Ca2Cu3Zn (space group P63/mmc), (10-10) surface, 13.8 Å film by SOGGA → work function 2.56 eV
Ti5Ru3(110) (space group No. 123), 10.8 Å thick layer by r2SCAN → surface energy 2.38 J/m²
K2CrOF5 (space group No. 15), point defect Va_O[0], supercell of 36 atoms by r2SCAN → mean outward shift of the defect site's first shell of neighbours 0.241 Å, largest shift of a host atom 0.241 Å
ordered BaGa1.5Al0.5 (space group No. 69) by WC → density of states within about 0.4 eV of the Fermi level 0.622 states/eV per atom
SnGe9Si2 (space group P-4m2), neutral Sn vacancy, 48-atom cell, from the pure elements by r2SCAN (remark: doubtful) → formation energy 2.09 eV
α-GaN, point defect Se_Ga, substitution level 1/18 by LDA → net spin moment of the cell 1 μB, largest spin moment on one atom 0.457 μB
SrCa2N2 (space group P-3m1), (11-20) surface, 5.9 Å film by HSE06 → mean distance to the nearest neighbour 2.357 Å, distance between the film's outermost nuclei 4.218 Å, shortest distance between two atoms 2.240 Å
ordered Zr0.5Ti1.5B (space group No. 8) by optB88-vdW → formation energy -0.49 eV per atom
HfCu4Zn (space group F-43m), neutral Hf-on-Cu antisite, 24-atom cell by r2SCAN → density of states within about 0.4 eV of the Fermi level 0.415 states/eV per atom
VW4CN4 (space group No. 156) by LAK → density of states within about 0.4 eV of the Fermi level 0.397 states/eV per atom
CaY2Au3 (space group P4/mmm), (101) surface, 10.1 Å film by HSE12s+SOC → calculated band gap 0.00 eV
MgNi4P2 (space group R-3m) by PET-OMat-S (machine-learned potential) → volume 12.7 Å³ per atom